When an In atom (bonded to 5 O; 2.18 Å from the defect) at an O vacancy holding one H (charge +1; as H on metal; the missing O was bonded to 2 In, 1 Ga and 1 Zn; nearest metals Ga at 1.6 Å, Zn at 2.0 Å, In at 2.2 Å, In at 2.6 Å and Zn at 3.3 Å) in amorphous InGaZnO4 generated with a cooling rate of 3 K/ps is calculated with DFT-r2SCAN (remark: not checked against measurements; a learned potential made the glass; without the cell's charged background, about 0.2 eV higher per unit of positive charge; with the core hole its sign may differ), the initial-state In 1s binding-energy shift (relative to its element's mean in the defect-free film) is 0.22 eV and the initial-state In 1s binding-energy shift (relative to the same atom without the defect) is 0.17 eV.
When a free-standing (100) film of 8 cation layers cut from polar orthorhombic (Pmn21) HfO2 (indexed on a 3.4 × 5.1 × 3.8 Å cell, bare) is calculated with one-shot HSE06 on r²SCAN+rVV10 orbitals and geometries (remark: not checked against measurements), the surface energy (mean of both faces) is 1.8 J/m2, the energy relative to the bulk monoclinic (P21/c) phase is 686.6 meV per cation and the energy of the crystal that it was cut from relative to the bulk monoclinic (P21/c) phase is 136.2 meV per cation.
When ZrNi2Al5 [I4/mmm] (r2SCAN-relaxed structure) is calculated with DFT-r2SCAN, the ballistic conductance per area (across the (001) plane) is 0.300 ×10¹⁵ S/m², the ballistic conductance per area (across the (100) plane) is 0.514 ×10¹⁵ S/m², the ballistic conductance per area (across the (110) plane) is 0.521 ×10¹⁵ S/m², the ballistic conductance per area (across the (101) plane) is 0.501 ×10¹⁵ S/m² and the ballistic conductance per area (across the (111) plane) is 0.513 ×10¹⁵ S/m².
We ran r²SCAN + T-matrix and Boltzmann transport on Ge on Ga's site in β-Ga2O3 [C2/m] (tetrahedral Ga site, charge +1, no free-carrier scattering, averaged over directions) (remark: this method missed its lab check on dopants that give free carriers; the defect's scattering is probably a little low) and found that its lattice thermal conductivity at 300 K (1e17 defects/cm³) is 18.7 W/(m K), its lattice thermal conductivity at 300 K (1e18 defects/cm³) is 18.7 W/(m K), its lattice thermal conductivity at 300 K (1e19 defects/cm³) is 18.7 W/(m K), its lattice thermal conductivity at 300 K (1e20 defects/cm³) is 18.1 W/(m K) and its lattice thermal conductivity at 300 K (1e21 defects/cm³) is 14.9 W/(m K).
When a C atom (in C6H15O3Si; bonded to 2 H, O and C; one of 3 alike) of reacted Si(OEt)4 (split into C6H15O3Si (on O) and C2H5O (on Si)) on dehydrated amorphous SiO2 with strained, exposed Si sites and 1.4 free OH/nm² (adsorbate coverage of 0.69 per nm²) is calculated with r²SCAN+rVV10 (remark: one small patch, and a learned potential made the glass; the surface is metastable, as it has a lower form; other products may be lower), the bond length C-H is 1.10 Å, the bond length C-O is 1.43 Å, the bond length C-C is 1.51 Å and the height above the adsorbate-free surface's top heavy atom is 2.5 Å.
We ran ωB97M-V/C-PCM//B3LYP-D4 on aqueous-phase Si–N bond scission by F⁻/NH4⁺ in the SiN_x model cluster Si(OH)3-NH2 (1 M pre-complexed etchant, +3 explicit H2O, associative route) (remark: this method missed its lab check; ωB97M-V's Si-N barriers are far below those from measured etch rates) and found that its Gibbs energy barrier at 25 °C (largest rise from the reactants or any minimum reached first) is 50.5 kJ/mol and its log10 of the Eyring rate per bond in s⁻¹ (25 °C, 1 mol/L of preassociated etchant) is 3.9.
When the intermediate in the aqueous oxidation of the Si-Sb bond of SiH2(OH)-SbH2 (a cluster model of antimony-doped silicon) by HO2⁻ (3 further explicit waters, etchant at 1 mol/L, multistep oxidation; at this point: adduct) is calculated with B3LYP-D4/C-PCM, the Si-Sb distance (bond to the leaving group) is 2.905 Å.
When α-PbO2-type TiO2 with 1 Be for Ti and 1 O vacancy in 12 formula units (lowest arrangement found, stress-free, space group P1) is calculated with r²SCAN+rVV10 (remark: not checked against measurements; the α-PbO2-type cell's phonons weren't tested), the mean bond length of Ti is 1.929 Å, the effective coordination number of Ti is 5.3, the mean bond length of Be is 1.563 Å and the effective coordination number of Be is 3.
We ran transition-state theory on rev-vdW-DF2//r²SCAN+rVV10 on the reaction Mo(NMe2)3* + H2 → MoH(NMe2)2* + HNMe2 on a-Al2O3 (7.2 OH/nm²) after the reaction O-H* + Mo(NMe2)4 → O-Mo(NMe2)3* + HNMe2 (in-plane cell area 1.11 nm², pressure of the gas 10 Pa) (remark: not checked against measurements; a spin crossing wasn't calculated; a structure isn't fully relaxed; its electronic state is in doubt; one patch of a glass that a learned potential made; the path was followed in a higher electronic state; the precursor's own reaction is doubtful; the slab has a lower form) and found that its Arrhenius activation energy of the reaction from the adsorbed state (250 °C) is 0.52 eV and its log10 of the rate constant of the reaction from the adsorbed state in s⁻¹ (250 °C) is 6.5.
When one impact of a neutral 6.8 eV Xe atom on clean Pt(111) (θi = 45° from the normal, impact parameters b1 = 0.89 Å and b2 = 1.11 Å (both top-layer Pt), Ts = 0 K, depth = 0 at the topmost host atom, negative above) is calculated with r²SCAN molecular dynamics (remark: one trajectory, not a mean), the kinetic energy of the projectile (at 118.7 fs) is 2.62 eV, the kinetic energy of the projectile (at 141.7 fs) is 2.75 eV, the kinetic energy of the projectile (at 200.7 fs) is 3.48 eV, the kinetic energy of the projectile (at 229.4 fs) is 3.50 eV, the kinetic energy of the projectile (at 258.1 fs) is 3.47 eV and the kinetic energy of the projectile (at 315.9 fs) is 3.41 eV.
We ran r²SCAN on HSE06 geometries on an oxygen–oxygen defect pair (O_{i}–O_{i}) in 4H-SiC [P63mc] (4H polytype, charge +1, spin 1/2, about Cs symmetry, nucleus: Si with 4 C at 1.81 to 1.89 Å, 1.81 Å from the atom with the most spin, mean of 2 alike) (remark: this charge is never the stable one; the isotropic part lacks core polarization) and found that its isotropic ²⁹Si hyperfine coupling a is 27.5 MHz and its axial ²⁹Si hyperfine coupling b (A∥ = a + 2b) is 1.27 MHz.
We ran RPBE ΔSCF on r²SCAN+rVV10 geometries on a C atom (bonded to 3 C and Pt) of intact adsorbed Pt(MeCp)Me3 on clean Ru(0001) (adsorbate coverage of 0.99 per nm²) (remark: not checked against measurements; partly dissociated, with a bond stretched by over 18%; at best metastable, as a reacted form is lower) and found that its core-level C 1s binding-energy shift (relative to C bonded to 3 C and Pt in gaseous Pt(MeCp)Me3, after adding the adsorbate-free surface's work function) is -1.13 eV.
When the reaction BuPO3H2* → BuPO3H2 at a full inhibitor layer of butylphosphonic acid (bound by BuPO3H2 + OH* → PC4H10O3* + H2O; 3.4 per nm²) on amorphous TiO2 film surface with an areal OH density of 4.1/nm² (simulation cell cross-section 1.46 nm²) is calculated with transition-state theory on optB88-vdW//r²SCAN+rVV10 (remark: r2SCAN+rVV10 missed its lab check on layers' densities and losses; from a constrained structure, not a true saddle; one patch of a glass that a learned potential made; the loss may only thin the layer; with estimated vibrations), the log10 of the net rate per site in s⁻¹, ignoring competing reactions (150 °C) is -13.1, the log10 of the net rate per site in s⁻¹, ignoring competing reactions (250 °C) is -6.5, the log10 of the net rate per site in s⁻¹, ignoring competing reactions (350 °C) is -2.1 and the log10 of the net rate per site in s⁻¹, ignoring competing reactions (450 °C) is 1.1.
We ran scalar-relativistic r²SCAN on a two-atom system of uncharged B and P in free space (most stable electronic state found, plus sign indicates excess positive charge on the P side) and found that its dipole moment (0.07 Å apart) is 3.17 D, its dipole moment (0.1 Å apart) is 4.38 D, its dipole moment (0.125 Å apart) is 4.44 D, its dipole moment (0.15 Å apart) is 1.95 D, its dipole moment (0.2 Å apart) is -1.97 D and its dipole moment (0.25 Å apart) is -1.74 D.
When a vacuum-separated Hf0.5Zr0.5O2 (010) slab containing 6 cation layers and constructed from the monoclinic structure (space group P21/c) (alternating Hf and Zr planes, 2 O replaced by NH per 27 Å² cell on each surface) is calculated with one-shot HSE06 on r²SCAN+rVV10 orbitals and geometries (remark: not checked against measurements; sensitive to the arrangement of H; the k-mesh can miss a band edge), the electron affinity (from the bulk band edge, mean of both faces) is 1.12 eV.
When SiGe (F-43m) with Bi on 6.25% of the Si sites (1.5×10²¹ cm⁻³) (ordered alloy, periodic array of neutral dopants, at the undoped r2SCAN lattice, no spin-orbit coupling) is calculated with LAK on r²SCAN geometries (remark: not checked against measurements; the sampled k-points may miss some valleys), the Fermi level above the conduction band edge is 0.322 eV.
We ran rev-vdW-DF2 on the reaction MoO2(acac)2* → MoO(acac)2* + O* on Mo(110) precovered with 3.4 C2H5 per nm² (1.75 nm² cell, acac: acetylacetonate) and found that its Mo-O distance in the transition state (breaking bond) is 3.07 Å, its magnitude of the transition state's imaginary frequency (rigid slab) is 186 cm-1, its net Bader charge on the adsorbate in the transition state is -2.84 e and its zero-point correction to the forward barrier is -0.02 eV.
When an O atom (bonded to 2 In and 2 Zn; 3.01 Å from the defect) at an O vacancy (charge 0; the missing O was bonded to 2 In and 2 Zn; nearest metals In at 1.4 Å, Zn at 2.1 Å, In at 2.7 Å, Zn at 3.2 Å and Zn at 3.3 Å) in amorphous In-Zn oxide (In:Zn = 1:3) is calculated with DFT-r2SCAN (remark: not checked against measurements; a learned potential made the glass; includes a lasting rearrangement of the glass; with the core hole its sign may differ), the initial-state O 1s binding-energy shift (relative to its element's mean in the defect-free film) is 0.29 eV and the initial-state O 1s binding-energy shift (relative to the same atom without the defect) is 0.34 eV.
We ran HSE06 + Boltzmann transport with a constant mean free path on BaMg2Ge2 [I4/mmm] (r2SCAN-relaxed structure) (remark: not checked against measurements) and found that its transverse orbital magnetoresistance Δρ/ρ (averaged over three axes, with field times mean free path at 100 T nm) is 3.5 %, its transverse orbital magnetoresistance Δρ/ρ (averaged over three axes, with field times mean free path at 1000 T nm) is 130 %, its longitudinal orbital magnetoresistance Δρ/ρ (averaged over three axes, with field times mean free path at 100 T nm) is 0.88 % and its longitudinal orbital magnetoresistance Δρ/ρ (averaged over three axes, with field times mean free path at 1000 T nm) is 6.9 %.
When the reaction Ir(C2H4)2(acac)* → Ir(C2H4)(acac)* + C2H4* on Ir(111) (acac: acetylacetonate) is calculated with optB88-vdW//rev-vdW-DF2 (remark: the same calculation in rev-vdW-DF2 missed its lab check; it probably has a faster way to split; DFT didn't follow the whole path), the activation barrier from the adsorbed reactant is 0.46 eV and the energy of the transition state relative to the gas-phase reactant is -2.02 eV.
When gaseous B(vinyl)2 (name: divinylboron) is calculated with ωB97M-V//ωB97X-D3(BJ) (remark: not checked against measurements), the vertical ionization energy is 6.26 eV, the adiabatic ionization energy is 6.17 eV, the vertical electron affinity is 0.11 eV, the adiabatic electron affinity is 0.53 eV and the anion vertical detachment energy is 0.85 eV.
When copper on a lattice site (Cu_{Re}) in Re [P63/mmc] is calculated with PBEsol on r²SCAN geometries (remark: not checked against measurements), the solution energy (against bulk Cu) is 0.78 eV.
We ran DFT-r2SCAN on a Zn atom (bonded to 5 O at 1.92 to 2.28 Å) in amorphous 4:1:1 indium-gallium-zinc oxide (pristine, quenched model 4) (remark: such values missed their lab check; a learned potential made the glass) and found that its quadrupole coupling C_Q of ⁶⁷Zn is -25.5 MHz and its field-gradient asymmetry η is 0.82.
We ran HISS on oxygen vacancy near the a-HfO2/a-InGaZn4O7 interface (0.2 Å into the amorphous HfO2 from interface 1, total charge 0, reaction: the O vacancy + H2 → 2 H on its cations) (remark: one path at one site in one model; not checked against measurements) and found that its reaction energy (final less initial state) is -1.75 eV.
We ran HSE06 + Boltzmann transport with a constant mean free path on MnP-type PtGe (DFT-r2SCAN optimised structure, b0 < a0 < c0) (remark: not checked against measurements) and found that its transverse orbital magnetoresistance Δρ/ρ (averaged over three axes, with field times mean free path at 100 T nm) is 1.2 %, its transverse orbital magnetoresistance Δρ/ρ (averaged over three axes, with field times mean free path at 1000 T nm) is 35 %, its longitudinal orbital magnetoresistance Δρ/ρ (averaged over three axes, with field times mean free path at 100 T nm) is 0.45 % and its longitudinal orbital magnetoresistance Δρ/ρ (averaged over three axes, with field times mean free path at 1000 T nm) is 8.9 %.
We ran DFT-PBEsol on tetragonal P42/nmc Hf0.5Zr0.5O2 with Sc substituting 12.5% of the cation sites and charge-compensating vacancies on 3.12% of the O sites (epitaxially strained to the (111) plane of the polar phase at +2% biaxial strain, in its own lowest-energy orientation, single Hf14Zr14Sc4O62 SQS) (remark: not checked against measurements; the tetragonal cell is distorted, and is tetragonal only on average) and found that its shortest edge of the pseudocubic cell is 5.091 Å, its middle edge of the pseudocubic cell is 5.107 Å and its longest edge of the pseudocubic cell is 5.163 Å.
We ran detailed balance with unit sticking on optB88-vdW//rev-vdW-DF2 on O2 on the Sc/Si-terminated ScSi(010) surface (c < a < b setting) (remark: the same calculation in rev-vdW-DF2 missed its lab check on binding energies; the program warned about an electronic state) and found that its log10 of the desorption rate constant in s⁻¹ (200 °C) is -27.7, its log10 of the desorption rate constant in s⁻¹ (300 °C) is -20.1 and its log10 of the desorption rate constant in s⁻¹ (400 °C) is -14.7.
We ran DFT-r2SCAN on Ba-substituted polar orthorhombic HfO2 with Ba on 3.12% of cation sites and 1.56% of the O sites vacant to compensate it ((111)-oriented film at +1% epitaxial strain, biaxial, one Hf31BaO63 special quasirandom structure, uniform switching through the t-phase) (remark: not checked against measurements; the tetragonal structure is distorted) and found that its switching barrier is 72.7 meV per formula unit, its energy of the reversed state relative to the start, with the dopants left in place is 43.1 meV per formula unit and its spontaneous polarization (half the charge switched along c) is 44.5 μC/cm².
We ran r²SCAN-D4//ωB97X-D3(BJ) on the gas-phase dissociative electron attachment e⁻ + Ta(O)H(OiPr)2 → TaO(OiPr)2⁻ + H (remark: not checked against measurements) and found that its thermochemical threshold energy at 0 K is 2.58 eV.
We ran PBE0-D3(BJ)//ωB97X-D3(BJ) on the gas-phase ion-pair formation e⁻ + YCl3(NHMe2) → YCl2(NHMe2)⁺ + Cl⁻ + e⁻ (remark: not checked against measurements) and found that its thermochemical threshold energy at 0 K is 7.54 eV.
We ran HSE06 on r²SCAN geometries on an O atom (of a hydroxyl; neighbours Zn at 2.02 Å (which has 4 O), In at 2.13 Å (5 O), In at 2.52 Å (6 O); H at 1.014 Å; 1.01 Å from the defect) at interstitial H (charge +1; as a hydroxyl; nearest metals Zn at 2.5 Å, In at 2.5 Å, Ga at 2.6 Å, Zn at 2.7 Å and Zn at 3.0 Å) in amorphous 5:1:6 indium-gallium-zinc oxide (remark: such values missed their lab check; a learned potential made the glass; includes a lasting rearrangement of the glass; the sign means little, as η is near 1) and found that its quadrupole coupling C_Q of ¹⁷O is 3.37 MHz and its field-gradient asymmetry η is 0.93.
We ran rev-vdW-DF2 on an adatom of Pt on free-standing monolayer InSe (remark: not checked against measurements) and found that its binding energy of the free neutral atom to the sheet (positive if bound) is 4.28 eV.